Calculated properties

NiPtZn2 (space group P4/mmm); r2SCAN; minimum Ni–Zn interatomic distance 2.60 Å; minimum Pt–Zn interatomic distance 2.60 Å
Pb5Bi2S8 (space group P-3m1); r²SCAN+rVV10; minimum Bi–S interatomic distance 2.74 Å; minimum Pb–S interatomic distance 2.95 Å
orthorhombic Co3Ge4 (space group Pnma, orthorhombic); r2SCAN; minimum Co–Ge interatomic distance 2.27 Å
hexagonal PrTbH2Br4 (space group P-6m2, hexagonal); r²SCAN+rVV10; minimum Pr–H interatomic distance 2.26 Å; minimum Tb–H interatomic distance 2.26 Å; minimum Tb–Br interatomic distance 2.94 Å; minimum Pr–Br interatomic distance 3.02 Å
monoclinic Ac4AuO7 (space group C2/m, monoclinic); r2SCAN; minimum Au–O interatomic distance 2.07 Å; minimum Ac–O interatomic distance 2.38 Å
MgCoZn12 (space group C2/m); r2SCAN; minimum Co–Zn interatomic distance 2.54 Å; closest Zn–Zn contact distance 2.56 Å; minimum Mg–Co interatomic distance 2.69 Å
Mg2Ni3Ge (space group R-3m); r2SCAN; minimum Ni–Ge interatomic distance 2.36 Å; minimum Mg–Ni interatomic distance 2.75 Å
orthorhombic Sr3NiP2 (space group Pnma, orthorhombic); r²SCAN+rVV10; minimum Ni–P interatomic distance 2.43 Å; minimum Sr–Ni interatomic distance 2.95 Å; minimum Sr–P interatomic distance 2.99 Å
La8Co3Rh (space group Cm); r2SCAN; minimum La–Co interatomic distance 2.40 Å; minimum La–Rh interatomic distance 2.71 Å
CdMn3Cl8 (space group R-3m); r²SCAN+U+rVV10; minimum Mn–Cl interatomic distance 2.55 Å; minimum Cd–Cl interatomic distance 2.62 Å
monoclinic Na2Li2NpO4 (space group C2/m, monoclinic); r2SCAN; minimum Li–O interatomic distance 1.90 Å; minimum Np–O interatomic distance 2.18 Å; minimum Na–O interatomic distance 2.43 Å
trigonal CsAgB2Br8 (space group P-3, trigonal); r²SCAN+rVV10; minimum B–Br interatomic distance 2.02 Å; minimum Ag–Br interatomic distance 2.88 Å; minimum Cs–Br interatomic distance 3.72 Å